formula  space group  case  theory  result  measured
NbWS2Se2  P-6m2  I atom occupying a Se lattice site, site fraction 1/8  PBE+D3(BJ)  lattice constant a 3.298 Å; lattice constant c 12.29 Å; mean distance from the doped site to its 3 nearest neighbours 2.732 Å; change in volume per atom 0.594 %  -
CaCu5-type lanthanum pentanickel  -  -  PBEsol  lattice constant a 4.913 Å; lattice constant c 3.921 Å  a = 5.013, c = 3.983 Å
WTaS4  P-6m2  P atom occupying a S lattice site (next to 3 Ta), site fraction 1/16  rev-vdW-DF2  lattice constant a 3.247 Å; lattice constant c 12.27 Å; mean distance from the doped site to its 3 nearest neighbours 2.461 Å; change in volume per atom 0.090 %  -
hafnium titanate (HfTiO4)  P21/m  -  PBE  lattice constant a 6.036 Å; lattice constant b 3.632 Å; lattice constant c 6.983 Å; density 6.798 g/cm³; mean distance to the nearest neighbour 1.914 Å; β of the conventional cell 112.1 °  HfTiO4 (Pbcn): density = 7.21 g/cm³
PbFCl-type SrFCl  -  S atom occupying a Cl lattice site, site fraction 1/8  r²SCAN  lattice constant a 4.125 Å; lattice constant c 7.047 Å; mean distance from the doped site to its 13 nearest neighbours 3.280 Å; change in volume per atom 0.798 %  -
TaWMoP3  P3m1  -  PBEsol  lattice constant a 3.232 Å; lattice constant c 9.694 Å  -
plumbous chloride (PbCl2)  -  ultrathin sheet  PBEsol  lattice constant a 4.278 Å; height between the outermost atoms 3.000 Å  -
YAl2GaN4  P2/m  -  PBEsol  lattice constant a 5.227 Å; lattice constant b 3.086 Å; lattice constant c 5.307 Å; density 5.497 g/cm³; mean distance to the nearest neighbour 2.089 Å; mean distance from Ga to its 6 nearest neighbours 2.208 Å  -
TiHf2NbC4  P-1  B substituting for C (next to 3 Hf, 1 Nb and 2 Ti), 1 in 16  r²SCAN  lattice constant a 3.207 Å; lattice constant b 5.551 Å; lattice constant c 5.555 Å; mean distance from the doped site to its 6 nearest neighbours 2.296 Å; change in volume per atom 0.633 %  -
Ti2CSi  P21/m  -  PBE  lattice constant a 4.706 Å; lattice constant b 3.074 Å; lattice constant c 7.258 Å; density 4.338 g/cm³; mean distance to the nearest neighbour 2.171 Å; β of the conventional cell 97.89 °  -
Ti3VSi2Ge2  Pmmm  In substituting for Ge, 1 in 8  r²SCAN  lattice constant a 3.605 Å; lattice constant b 4.413 Å; lattice constant c 7.539 Å; mean distance from the doped site to its 12 nearest neighbours 2.821 Å; change in volume per atom 1.180 %  -
InGa3Te4  P3m1  -  PBE+D3(BJ)  lattice constant a 4.126 Å; lattice constant c 16.89 Å  -
boron nitride (BN)  I-4m2  S atom occupying a N lattice site, 1-in-16 doping, with -2% equibiaxial strain parallel to (001)  PBE  lattice constant a 2.511 Å; lattice constant c 3.759 Å; mean distance from the doped site to its 4 nearest neighbours 1.787 Å; change in volume per atom 2.827 %  -
Bi2Sb4Te9  -  sheet  r²SCAN  lattice constant a 4.326 Å; lattice constant b 22.52 Å; mean distance to the nearest neighbour 3.045 Å; height between the outermost atoms 7.476 Å; mean distance from Te to its 3 nearest neighbours 3.077 Å  -
KSnAs  -  thin (10-10)-oriented layer, roughly 7 angstroms thick  PBEsol  lattice constant a 4.099 Å; lattice constant b 12.69 Å; mean distance to the nearest neighbour 2.844 Å; height between the outermost atoms 6.132 Å  -
antiperovskite Ni3CdC  Pm-3m  Ga substituting for Cd, 1 in 8  PBEsol  lattice constant a 3.801 Å; mean distance from the doped site to its 12 nearest neighbours 2.572 Å; change in volume per atom -0.795 %  -